r2SCAN+rVV10 on rev-vdW-DF2 geometries predicts that an ordered monolayer of the silanetriol C8H20O3Si (O-H* + R-Si(OH)3 → O-Si(OH)2R* + H2O, R = octyl) on 4H-SiC(0001), with one OH on each top Si atom (remark: not checked against measurements; on the hexagonally stacked one of this polytype's two terraces; the silanes aren't cross-linked; a small difference, which magnifies errors) has an energy change per molecule added on taking the packing density from 3.49 to 4.07 per nm² (negative if energy is released) of -1.5 eV and an energy change per molecule added on taking the packing density from 4.07 to 4.88 per nm² (negative if energy is released) of 2.4 eV.
scalar-relativistic r2SCAN predicts that the Si–Ni pair (neutral atoms, isolated) (lowest electronic state found) has an E(next) − E(lowest) for the electron configurations found at R = 1 Å of 0.23 eV, an E(next) − E(lowest) for the electron configurations found at R = 1.1 Å of 0.25 eV, an E(next) − E(lowest) for the electron configurations found at R = 1.2 Å of 0.44 eV, an E(next) − E(lowest) for the electron configurations found at R = 1.3 Å of 0.04 eV, an E(next) − E(lowest) for the electron configurations found at R = 1.4 Å of 0.24 eV and an E(next) − E(lowest) for the electron configurations found at R = 1.5 Å of 0.43 eV.
r2SCAN+rVV10 predicts that Ti adatom on freestanding monolayer 1T-PtS2 (remark: depends on the cell's size; the carrier is lower when delocalised; the same atoms are lower as another defect; such values missed their lab check) has an acceptor ionization energy (0/-1) of 2.64 eV, a (0/-1) defect level below the bottom of the conduction band of -0.57 eV and a vacuum-aligned ε(0/-1) of -4.04 eV.
PBEsol ΔSCF on HSE06 geometries predicts that a Si atom (bonded to 4 Si at 2.27 to 2.37 Å; 2.2 Å into the Si0.75Ge0.25 from the interface) in a stack of SiO2 on strain-free, (001)-oriented Si0.75Ge0.25 (remark: atoms' shifts narrowly missed their lab check; one small model of the interface; the alloy is an ordered stand-in; the frozen core made Si's shifts 12% too large in test molecules) has a Si 2p core-level shift with respect to the mean binding energy in the Si0.75Ge0.25 interior of -0.41 eV, an initial-state Si 2p CLS (vs. Si0.75Ge0.25 interior average) of -0.60 eV and a final-state part of the Si 2p CLS (vs. Si0.75Ge0.25 interior mean) of 0.19 eV.
PBE0-D3(BJ)//ωB97X-D3(BJ) gives the electron-capture-induced dissociation of vapor-phase Ta(SH) into SH and Ta⁻ (remark: not checked against measurements; a ground state's spin is unsure; an atom's spin-orbit lowering may be too small) an E_th (thermochemical, 0 K) of 3.27 eV.
HISS predicts that an Au-for-Hf substitution (Au_Hf) in monoclinic hafnium oxide (net spin 0 μB at charge +1 and 1 μB at charge 0, in a metastable form at charge 0) (remark: one charge is never the lowest (negative U); such values missed their lab check) has a structural relaxation energy of the q = +1 state from the atomic positions of the q = 0 state of 1.41 eV, a HR factor, q = +1, starting at the q = 0 geometry of 27, a ħω_eff, charge state q = +1, along the +1/0 configuration coordinate of 48 meV, a structural relaxation energy of the q = 0 state from the atomic positions of the q = +1 state of 1.47 eV, a HR factor, q = 0, starting at the q = +1 geometry of 32 and a ħω_eff, charge state q = 0, along the +1/0 configuration coordinate of 41 meV.
DLPNO-CCSD(T)/CBS//B3LYP-D4 plus ωB97M-V/SMD solvation predicts that the aqueous cleavage of the Si-C bond of SiF3-CH3 (a cluster model of a low-k organosilicate) by acid hydrolysis with H3O⁺ (3 further explicit waters, etchant at 1 mol/L, associative path) (remark: this method missed its lab check; the change with temperature is unreliable; probably too high, as the hydronium must stay beside the bond) has a log10 of the Eyring rate constant per bond (s⁻¹) at 80 °C and 1 M etchant of -18.3 and a log10 of the Eyring rate constant per bond (s⁻¹) at 160 °C and 1 M etchant of -14.5.
RPBE//r2SCAN+rVV10 gives the reaction Ru(EtCp)(NC4H4) → Ru(EtCp)* + NC4H4* (Ru(EtCp)(NC4H4) = (ethylcyclopentadienyl)(pyrrolyl)ruthenium) on bare Cu(111) (0.88 nm² cell) (remark: r2SCAN+rVV10 missed its lab check on barriers) an E_TS relative to the separated reactants of 1.81 eV.
r2SCAN+rVV10//rev-vdW-DF2 predicts that Co(CO) adsorbed on the Co/Si-terminated CoSi2(110) surface (remark: the same calculation in rev-vdW-DF2 missed its lab check) has a formation energy referenced to solid Co and gas-phase CH4, H2O and H2 of 0.25 eV.
r2SCAN meta-GGA gives nitrogen-doped GaAs (F-43m) with a dopant concentration of 3.4×10²⁰ atoms/cm³ (1.56% of the arsenic replaced) (periodic array of neutral dopants, at the undoped r2SCAN lattice, no spin-orbit coupling) (remark: not checked against measurements) a ΔE_V on doping (host-core aligned) of -0.018 eV, an unfolded weight at the valence band edge E_v of 97 %, a N contribution to the valence band maximum of 0.6 %, a doping-induced conduction band edge shift (aligned at the host cores) of -0.424 eV, an unfolded weight at the conduction band edge E_c of 51 % and a N-projected weight of the conduction-band edge of 5.3 %.
scalar-relativistic r2SCAN gives the H–Ta pair (neutral atoms, isolated) (lowest electronic state found, relative to the separate atoms) (remark: not checked against measurements; lacks spin-orbit coupling, which matters here) a potential energy of interaction with the atoms 0.45 Å apart of 173.6 eV, a potential energy of interaction with the atoms 0.5 Å apart of 128.0 eV, a potential energy of interaction with the atoms 0.6 Å apart of 72.14 eV, a potential energy of interaction with the atoms 0.7 Å apart of 41.98 eV, a potential energy of interaction with the atoms 0.8 Å apart of 24.92 eV and a potential energy of interaction with the atoms 0.9 Å apart of 14.73 eV.
ωB97M-V//r2SCAN+rVV10 predicts that adsorption structure of AlCl3 on dehydrated a-SiO2 bearing 1.4 free OH nm⁻² and strained, surface-exposed silicon atoms (coverage 0.69 per nm², reacted: split into AlCl2 (on O) and Cl (on Si), 1 Al-Cl bond opened) (remark: the same calculation in r2SCAN+rVV10 missed its lab check; one small patch, and a learned potential made the glass; counts from the monomer, though the vapour can be largely dimers; the surface is metastable, as it has a lower form; other products may be lower) has a reactive adsorption energy from the gas (negative if exothermic) of -2.97 eV.
scalar-relativistic r2SCAN predicts that the Y–Pt pair (neutral atoms, isolated) (lowest electronic state found, the interaction energy over the bare nuclei's repulsion) (remark: not checked against measurements) has a screening function Φ(R = 0.35 Å) of 0.0821, a screening function Φ(R = 0.4 Å) of 0.0646, a screening function Φ(R = 0.45 Å) of 0.0509, a screening function Φ(R = 0.5 Å) of 0.0401, a screening function Φ(R = 0.6 Å) of 0.0258 and a screening function Φ(R = 0.7 Å) of 0.0174.
RPBE gives the asymmetric 21.8° grain boundary (1 -5 3)/(1 -17 5) (Σ21) in fcc Ir (remark: not checked against measurements) a grain boundary energy of 1.57 J m⁻².
HSE06 hybrid DFT predicts that near-interfacial V_O defect containing 2 added H atoms, a-HfO2 on a-InGa3Zn2O8 (0.2 Å into the amorphous HfO2 from interface 1) (remark: one site in one model; includes a wider rearrangement of the stack; a lower structure may be missing; the passivant doesn't stay bonded at the defect; not checked against measurements) has an E_B (bound if positive) relative to 2 separate interstitial H atoms at 3.8 Å in a-HfO2, for E_F = E_VBM(a-InGa3Zn2O8) of -0.73 eV, a H binding energy, positive when bound, referenced to 2 separate H_i 3.8 Å into a-HfO2, E_F at mid-gap of a-InGa3Zn2O8 of -0.73 eV and an E_b (positive = bound) vs. 2 isolated interstitial H atoms 3.8 Å into a-HfO2, E_F at the CBM of a-InGa3Zn2O8 of -0.73 eV.
DFT (PBEsol) predicts that S_i at the pure edge dislocation, b = (1/2)⟨111⟩, in tungsten (Im-3m, #229) (Burgers vector 1/2⟨111⟩, line along ⟨112⟩, glide plane (110), one defect per 7.7 Å of line) (remark: the same calculation in r2SCAN missed its lab check) has a binding energy to the dislocation (positive = attractive) of 6.16 eV.